Simulation summary

Q: What does rev-vdW-DF2//r2SCAN+rVV10 give for Bi(OtBu)3 adsorbed on α-cristobalite SiO2(101) with 4.9 single silanols per nm² (non-dissociative adsorption, θ = 0.61 nm⁻²) (remark: the same calculation in r2SCAN+rVV10 missed its lab check)?
A: The adsorption energy (negative if bound) is -1.48 eV.